compound & symmetry & system & functional & remark & result \\
\hline
layered hexagonal (held flat) GaN with Y on 16.7% of the cation sites & - & clamped to the wurtzite phase's (0001) plane at +1% biaxial strain, one quasi-random Ga40Y8N48 cell & HSE06 on r2SCAN+rVV10 geometries & not checked against measurements & valence-band maximum (VBM) position vs. that of the WZ film, with energies lined up at the anions 0.44 eV; conduction-band edge referenced to that of the wurtzite film, with anion-site alignment 0.14 eV \\
NH3 adsorbed on Ge(100)-(2×1), with one H on each dimer atom & - & coverage 0.78 per nm², intact & ωB97M-V//r2SCAN+rVV10 & not checked against measurements & ΔE_ads (negative means binding) -0.32 eV \\
amorphous In-Ga oxide (In:Ga = 2:1) & - & H atom (neighbours In at 1.91 Å (which has 4 O), In at 1.93 Å (6 O); nearest O at 2.54 and 2.57 Å) at interstitial H (charge -1; as H on metal; nearest metals In at 1.9 Å, In at 1.9 Å, Ga at 2.5 Å, Ga at 2.6 Å and In at 3.2 Å) & HSE06 on r2SCAN geometries & such values missed their lab check, which had only other elements; a learned potential made the glass; usually not the lowest form at this charge; includes a lasting rearrangement of the glass & ²H C_Q 0.036 MHz; asymmetry parameter η of the electric field gradient tensor 0.75 \\
an extra Li atom in amorphous SiO2 & - & charge +1, mean over cells' lowest sites & r2SCAN & this method missed its lab check; a learned potential made the glass & separation of the lithium atom from its closest neighbor 1.94 Å \\
amorphous SiO2 with 4.1 OH/nm² & - & reaction [C8H10O2Si]H* + RuO4 → [C8H10O2Si]ORuO2(OH)* at a full inhibitor layer of trimethoxy(phenyl)silane (bound by SiPh(OMe)3 + H* → SiC8H11O2* + CH4O; 2.1 per nm²), 1.45 nm² cell & rev-vdW-DF2//r2SCAN+rVV10 & not checked against measurements; one patch of a glass that a learned potential made; the slab has a lower form & transition-state energy referenced to the reactants at infinite separation 0.37 eV; barrier height measured from the adsorbed state 0.78 eV; ΔE_rxn (separated reactants → adsorbed products) -1.23 eV \\
the reaction Al(CH3CH(CH2)CH3)2* + TaBr5* → Al(CH3CH(CH2)CH3)2Br* + TaBr4* on Al-terminated Al3Ta(110) & - & - & rev-vdW-DF2 & this method puts whole depositions too far uphill & reaction energy relative to isolated adsorbed species, without coadsorbate interactions -1.45 eV \\
the reaction OSiO* → SiO* + O* on Mo(321) & - & - & rev-vdW-DF2 & this method missed its lab check & activation barrier relative to the adsorbed reactant 0.29 eV \\
substitutional nitrogen impurity (N_O) in amorphous In-Ga-Zn-O of composition In:Ga:Zn = 1:3:2 & - & at an O site originally bonded to Ga at 1.82 Å, Ga at 1.88 Å, Zn at 1.94 Å & DD-PBE0 & a learned potential made the glass; not checked against measurements, and a related check on crystals missed; one site in one model & charge-state transition level (-1/+1) under the CBM 1.66 eV; charge-state transition level (-1/+1) referenced to the VBM 2.24 eV \\
a-InGaZnO (In:Ga:Zn = 3:1:2) & - & O atom (bonded to 1 Ga and 3 Zn; 2.97 Å from the defect) at an O vacancy (charge 0; the missing O was bonded to 1 In, 1 Ga and 2 Zn; nearest metals In at 1.4 Å, Zn at 1.8 Å, Zn at 2.6 Å, Ga at 3.0 Å and Ga at 3.6 Å) & r2SCAN & such values missed their lab check; a learned potential made the glass & ¹⁷O quadrupolar coupling constant C_Q -4.31 MHz; asymmetry parameter η of the electric field gradient tensor 0.67 \\
interstitial Sc in amorphous Al2O3 & - & charge 0, mean over cells' lowest sites & HSE06 on r2SCAN geometries & not checked against measurements; a learned potential made the glass; charge or spin leaves the guest in some cells; an electronic state is unsure; the glass settled further in some cells & solution energy (atomic Sc reference) -2.65 eV \\
reaction [Ge(OH)5]⁻ + HF ⇌ [GeF(OH)4]⁻ + H2O in aqueous solution & - & - & PBE0-D3(BJ)/SMD//B3LYP-D4 with 12 explicit outer waters & not checked against measurements, and ωB97M-V/SMD's mean absolute error on binding constants is 1.8 log units & logarithm of the equilibrium constant (log_10 K) at 25 °C 5.1 \\
wurtzite ZnO, 180° domain wall, (31-40) wall plane & - & an IDB* with a kink every 3½ cells, whose step moves those kinks, at +1% biaxial strain across the polar axis & HSE06 on r2SCAN+rVV10 geometries & not checked against measurements & domain wall energy per unit area 150.8 mJ/m²; domain-wall motion barrier per unit wall area 56.0 mJ/m² \\
elemental silicon & - & substitutional Ge atom next to a substitutional Zn atom (Ge_Si–Zn_Si), charge 0, spin 1, about Cs symmetry, nucleus: Si with 4 Si at 2.36 Å, 3.83 Å from the atom with the most spin, mean of 2 alike & r2SCAN on HSE06 geometries & the ground state is unsure & Voronoi spin population of the atom 0.034 electrons \\
TiN(100) (clean surface) & - & reaction [C4H7O]* + Ru(PhEt)(Et-chd) → [C4H7O]Ru(PhEt)* + Et-chd (Ru(PhEt)(Et-chd) = (1-ethyl-1,4-cyclohexadiene)(ethylbenzene)ruthenium) at a full inhibitor layer of butanal (bound by butanal → C4H7O* + ½ H2; 5.6 per nm²), 1.78 nm² cell, gas at 10 Pa & transition-state theory on rev-vdW-DF2//r2SCAN+rVV10 & not checked against measurements; from a constrained structure, not a true saddle; its electronic state is in doubt; with estimated vibrations & Arrhenius activation energy Ea with the adsorbed state as initial state, T = 250 °C 5.32 eV; log10 of the surface reaction rate constant relative to the adsorbed state, k in s⁻¹, T = 250 °C -37.4 \\
cubic CsHgCl3 & Pm-3m & r2SCAN structure & r2SCAN + Boltzmann transport with a constant mean free path & this method missed its lab check; without dispersion, so weakly bound layers or chains may lie too far apart; its Fermi surface is small, so slight doping could change this greatly; it has a gap, or nearly one, in some functional, so may be no metal; may not be converged; the bands' parts of the mean Hall coefficient nearly cancel, so unequal scattering could change even its sign & Hall carrier concentration nH at 295 K (from the magnitude of the mean RH) 0.295 ×10²² cm⁻³; Hall-effect mobility at 295 K per nm of carrier mean free path 0.272 cm² V⁻¹ s⁻¹ \\
aqueous conversion of [Co(SO4)(H2O)5] (octahedral, quartet, ligand bound by 1 sulfuryl O) to [Co(SO4)(H2O)4] (octahedral, quartet, ligand bound by 2 sulfuryl O) & - & balanced by liquid water; ligand, in any protonation state: sulfate & PBE0-D3(BJ)/SMD//B3LYP-D4 with no outer waters & not checked against measurements & ΔG° at 25 °C 9.9 kJ/mol \\